{"compound": "the reaction CCCHCCC* → CCHCC* + C2* on Al/Ir-terminated IrAl(110) precovered with 15.6 Al per nm²", "system": "1.02 nm² cell", "method": "r²SCAN+rVV10//rev-vdW-DF2", "remark": "the same calculation in rev-vdW-DF2 missed its lab check on clean surfaces' barriers; the surface itself rearranges; an adsorbed state may be short-lived; the barrier may be too high, as the path starts above the reactants' lowest state", "activation barrier relative to the adsorbed reactant [eV]": 1.66, "transition-state energy relative to the separately adsorbed products [eV]": 1.68}
{"compound": "gaseous MnCp(CO)2(NH3)⁻", "system": "doublet, in loosely held pieces, anion of: amminedicarbonyl(cyclopentadienyl)manganese", "method": "ωB97X-D3(BJ)", "Hirshfeld charge on Mn [e]": -0.03, "Hirshfeld Nα − Nβ for the Mn atom": 1.28}
{"compound": "galena (PbS)", "space_group": "Fm-3m", "system": "interstitial Cu, in the growth that favours it most, with chemical potentials relative to the elements of 0 eV for Cu", "method": "r²SCAN+rVV10 with HSE06 band edges", "remark": "a lower state may be missing; not checked against measurements", "formation energy at the VBM for charge state +1 [eV]": 0.56, "formation energy with the Fermi level at midgap [eV]": 0.97}
{"compound": "the reaction Si2H6* → 2 SiH3* on Si-terminated tetragonal MoSi2(112) precovered with 19.4 Mo per nm²", "system": "1.24 nm² cell", "method": "RPBE//rev-vdW-DF2", "remark": "the surface itself rearranges; the layer rearranges into a lower form than its reference; the path may rise further; only an estimate, as no saddle converged; further bonds break past the saddle", "ETS − E(gas-phase reactant) [eV]": -2.30}
{"compound": "the first transition state in the aqueous cleavage of the W-N bond of WO2(OH)-NHWO2OH (a cluster model of the oxidised surface of a nitride of W) by HF with H3O⁺", "system": "3 further explicit waters, etchant at 1 mol/L, its parts already together, a path on which the metal first binds the new group; at this point: W-F forms and H transfer", "method": "ωB97M-V/SMD//B3LYP-D4", "bond order (Wiberg) of the W–N linkage to the departing fragment": 0.48, "intrinsic atomic orbital (IAO) charge on the W center [e]": 2.04, "leaving-nitrogen IAO charge [e]": -0.94, "WBI(W–F, forming)": 0.19}
{"compound": "gaseous GaMe2(SiH3)", "system": "name: dimethyl(silyl)gallium", "method": "binary-encounter-Bethe (BEB) theory on G0W0 levels//ωB97X-D3(BJ)", "remark": "not checked against measurements", "ionization rate constant Kiz for Maxwellian electrons at Te = 2 eV [m³/s]": 4.4e-16, "ionization rate constant Kiz for Maxwellian electrons at Te = 3 eV [m³/s]": 3.5e-15, "ionization rate constant Kiz for Maxwellian electrons at Te = 5 eV [m³/s]": 2.2e-14, "ionization rate constant Kiz for Maxwellian electrons at Te = 10 eV [m³/s]": 1.1e-13}
{"compound": "amorphous In-Ga-O with In:Ga = 1:2", "system": "O atom (bonded to 3 Ga; to 1 In and 3 Ga without the defect; 2.59 Å from the defect) at an O vacancy holding one H (charge -1; as H on metal; the missing O was bonded to 2 In and 1 Ga; nearest metals In at 1.6 Å, Ga at 1.8 Å, In at 2.5 Å, Ga at 3.1 Å and Ga at 3.3 Å)", "method": "DFT (r2SCAN)", "remark": "not checked against measurements; a learned potential made the glass; metals trap two of the electrons, and in HSE06 such forms are almost never as stable as charge +1; without the cell's charged background, about 0.2 eV higher per unit of positive charge; with the core hole its sign may differ", "initial-state ΔBE(O 1s) vs. the O mean in the defect-free film [eV]": 0.45, "O 1s binding energy shift in the initial-state approximation, relative to the same atom without the defect [eV]": -0.26}
{"compound": "product complex of the gas-phase protolysis Rh(CH2CHCHCH2)Cp + CH3SH → Rh(CH2CHCHCH2)(CH3S) + CpH", "system": "singlet", "method": "r²SCAN-D4//ωB97X-D3(BJ)", "remark": "not checked against measurements", "enthalpy minus the summed enthalpies of the isolated reactants, all at 298 K [kJ mol⁻¹]": 10.4}
{"compound": "gas-phase reaction MoCp2 + Si(OOH)(OSiH3)3 → MoH(OOSi(OSiH3)3)Cp2", "system": "second reactant: a molecular model of a hydroperoxide; surface modeled: silica", "method": "transition-state theory with Eckart tunneling on ωB97M-V//ωB97X-D3(BJ)", "remark": "not checked against measurements; needs a change of spin, so may be far slower; another path, which needs no crossing of spins, may set the rate", "decadic logarithm of the infinite-pressure rate coefficient in cm³ s⁻¹ molecule⁻¹ for the singlet route at 100 °C": -20.6, "decadic logarithm of the infinite-pressure rate coefficient in cm³ s⁻¹ molecule⁻¹ for the singlet route at 200 °C": -20.0, "decadic logarithm of the infinite-pressure rate coefficient in cm³ s⁻¹ molecule⁻¹ for the singlet route at 300 °C": -19.6, "decadic logarithm of the infinite-pressure rate coefficient in cm³ s⁻¹ molecule⁻¹ for the singlet route at 400 °C": -19.3}
{"compound": "HZO", "space_group": "Pc, monoclinic", "system": "lanthanum dopant on a zirconium site next to a silicon dopant on a hafnium site, polar orthorhombic phase, Hf and Zr in alternate (001) planes, charge -1, atom: Si with 4 O at 1.65 to 1.70 Å, part of the defect", "method": "PBEsol ΔSCF on r²SCAN geometries", "remark": "such values missed their lab check; the frozen core may make Si's shifts 10 to 20% too large", "Si 2p binding energy minus that of silicon substituting for hafnium in charge state 0 [eV]": -0.39}
{"compound": "amorphous In-Ga-Zn-O (In:Ga:Zn = 1:2:1)", "system": "Ga atom (bonded to 5 O; 3.01 Å from the defect) at an O vacancy with one H 2.3 Å away (charge -1; as H on metal; the missing O was bonded to 1 In, 2 Ga and 1 Zn; the metals nearest to the vacant site are Ga at 1.6 Å, In at 1.7 Å, Ga at 2.5 Å, Zn at 2.6 Å and In at 3.7 Å)", "method": "HSE06 on r²SCAN geometries", "remark": "such values missed their lab check; a learned potential made the glass; metals trap two of the electrons, and in HSE06 such forms are almost never as stable as charge +1", "nuclear quadrupole coupling constant C_Q of ⁷¹Ga [MHz]": -13.4}
{"compound": "clean (001) face of HfO2 in the monoclinic phase", "system": "C atom (bonded to 3 H and Al; C-Al 1.95 Å) of intact adsorbed AlMe3, coverage 0.95 per nm²", "method": "r²SCAN ΔSCF on r²SCAN+rVV10 geometries", "remark": "not checked against measurements; the surface is metastable, as it has a lower form; at best metastable, as a reacted form is lower", "C 1s core-level shift with respect to C bound to 3 H and Al in gaseous TMA [eV]": -1.00, "C 1s BE shift (initial-state only, vs. C bound to 3 H and Al in Me3Al gas) [eV]": -0.07, "C 1s core-level shift, final-state (screening) term, referenced to C bound to 3 H and Al in gaseous Al(CH3)3 [eV]": -0.93}
{"compound": "reaction Ru(CH3)Cp(CO)2* → RuCp(CO)2* + CH3* on Ru(0001) precovered with 10.1 O per nm²", "system": "1.59 nm² cell", "method": "harmonic transition-state theory on rev-vdW-DF2", "remark": "this method missed its lab check on clean surfaces' barriers; any barrier to entering the layer is left out; may be too fast, as any rise to the separated fragments isn't counted", "log₁₀ of the reaction probability per gas-surface collision at 300 °C, without blocking by the layer": -5.6}
{"compound": "alpha-aluminum oxide", "space_group": "R-3c, rhombohedral", "system": "carbon dopant on an aluminum site next to a calcium dopant on an aluminum site, charge 0, atom: Ca with 6 O at 2.06 to 2.32 Å and 1 C at 2.99 Å, part of the defect", "method": "r²SCAN ΔSCF", "remark": "such values missed their lab check, which had only other elements", "Ca 2p binding energy minus that of calcium substituting for aluminum in charge state -1 [eV]": 0.93, "Ca 2p initial-state CLS vs. Ca_Al (q = -1) [eV]": 0.95, "final-state relaxation contribution to the Ca 2p BE shift (reference: Ca on the Al sublattice at charge -1) [eV]": -0.02}
{"compound": "AlN:Zn,Si (16.7 and 16.7 cat%, respectively), layered hexagonal structure with the layers fixed flat", "system": "clamped to the wurtzite phase's (0001) plane at +2% biaxial strain, one quasi-random Al32Zn8Si8N48 cell", "method": "DFT-LDA", "remark": "not checked against measurements", "a-axis lattice constant [angstrom]": 3.141, "c [angstrom]": 4.372}
{"compound": "N-decorated O vacancy near the interface of amorphous HfO2 on amorphous InGa3Zn2O8", "system": "0.7 Å into the amorphous InGa3Zn2O8 from interface 1", "method": "TASK", "remark": "one site in one model; a metastable level in HSE06; the glass itself may hold the carrier; includes a wider rearrangement of the stack; an unsure charge correction; the same calculation in HSE06 missed its lab check", "thermodynamic transition level ε(+5/+4) relative to the valence band maximum of amorphous InGa3Zn2O8 [eV]": 2.12}
{"compound": "3C-silicon carbide", "system": "platinum interstitial defect, charge +2, no free-carrier scattering, 1e20 defects/cm³", "method": "HSE06 (partly with r²SCAN force constants) + T-matrix and Boltzmann transport", "remark": "the same calculation in r2SCAN missed its lab check on dopants that give free carriers; the defect's scattering is probably a little low; may not be converged in the phonon mesh; from a small supercell, whose images affect the defect strongly", "decrease in the lattice contribution to the thermal conductivity at room temperature [%]": 76, "increase in inverse thermal conductivity at room temperature [m K/kW]": 5.9}
{"compound": "magnesium oxide", "system": "gallium dopant on a magnesium site next to a scandium dopant on a magnesium site, charge -1, spin 1/2, about C2v symmetry, nucleus: Ga with 6 O at 2.19 to 2.44 Å, part of the defect, 2.71 Å from the atom with the most spin", "method": "r²SCAN on HSE06 geometries", "nuclear quadrupole coupling constant (NQCC) of gallium-69 [MHz]": -10.8, "Voronoi spin population of the atom [electrons]": 0.038}
{"compound": "tetragonal (P42/nmc) HfO2 with Al on 3.12% of the cation sites and P on 3.12% of the cation sites", "system": "stress-free, one quasi-random Hf30AlPO64 cell", "method": "r²SCAN+rVV10", "remark": "the tetragonal cell is distorted, and is tetragonal only on average", "Born effective charge Z* of Al (average) [e]": 3.29, "Born effective charge Z* of Hf (average) [e]": 5.22, "Born effective charge Z* of P (average) [e]": 4.16, "Born effective charge Z* of O (average) [e]": -2.57}
{"compound": "chlorinated rutile TiO2(110), with 2.6 terminal Cl and 2.6 bridging Cl per nm²", "system": "surface Cl atom (bonded to Cl and Ti; 0.1 Å above the adsorbate-free surface's top heavy atom) beside reacted F2 (split into 2 × F (on Ti)), coverage 0.87 per nm²", "method": "r²SCAN on r²SCAN+rVV10 geometries", "remark": "other products may be lower; less sure, as electrons probably drifted into a level that the hole pulls down", "Bader charge on Cl in the core-hole state, including the charge of the hole [e]": 0.32}
{"compound": "bilayer of ZrSSe (S-Zr-Se from the bottom) with its upper layer shifted 1/6 of the cell's long diagonal from AbC CaB stacking", "system": "sites lettered from the bottom, anions in capitals, AbC AbC is at 1/3", "method": "r²SCAN+rVV10", "remark": "not checked against measurements", "energy difference ΔE from the AbC AbC configuration [meV per unit cell]": 50.38, "d_int (distance between the layers' facing atomic planes) [angstrom]": 3.393, "ΔV (top vacuum − bottom vacuum) [mV]": -141.7}
{"compound": "clean GaN(10-10)", "system": "surface Ga atom (bonded to 3 N, and to As of the adsorbate; 0.1 Å below the adsorbate-free surface's top heavy atom) beside intact adsorbed AsH3, coverage 1.01 per nm²", "method": "r²SCAN ΔSCF on r²SCAN+rVV10 geometries", "remark": "its lab check passed, but had no case like this; its calibration, in a metal, may not carry over", "Ga 2p3/2 binding energy (referenced to the vacuum level of the adsorbate-free surface, calibrated to one measured line) [eV]": 1121.98}
{"compound": "H-Ge(111) surface with each top Ge atom singly terminated", "system": "etch step (*Ge)GeH2Cl + H2O(g) → *GeH + GeH2Cl(OH)(g) (H2O breaking the last Ge-Ge back bond), 1.25 nm² cell", "method": "transition-state theory on rev-vdW-DF2//r²SCAN+rVV10", "remark": "r2SCAN+rVV10 missed its lab check on barriers", "log10 of the reaction rate per free site in s⁻¹ from the gas phase at 1 Torr and 25 °C": -20.1, "log10 of the reaction rate per free site in s⁻¹ from the gas phase at 1 Torr and 250 °C": -10.7, "log10 of the reaction rate per free site in s⁻¹ from the gas phase at 1 Torr and 600 °C": -5.6, "log10 of the forward rate constant (s⁻¹) at 25 °C, starting from the adsorbed reactant": -14.1, "log10 of the forward rate constant (s⁻¹) at 250 °C, starting from the adsorbed reactant": -3.6}
{"compound": "a free-standing (0001) film of 6 cation layers cut from wurtzite (P63mc) ZnO", "system": "2×2 cell, with 1 × (F⁻ added on the positive face and H⁺ added on the negative face) per 36 Å² cell", "method": "r²SCAN+rVV10", "remark": "not checked against measurements; unsure, as the film's gap is nearly or fully closed in r2SCAN+rVV10; includes the effect of the field from its faces' net charge; the bare film is only metastable", "ΔE_rxn per pair of charges added to the faces (clean-slab reference, HF consumed, exothermic if negative) [eV]": -4.030}